BaMnGa2Ge [P4/mmm] by r2SCAN -> electric field gradient (EFG) V_zz at germanium nuclei -16.3 ×10²¹ V/m², (V_xx − V_yy)/V_zz at the Ge site 0.00, magnitude of the Ge quadrupole coupling constant 77.2 MHz, highest ν_NQR(Ge) 12.9 MHz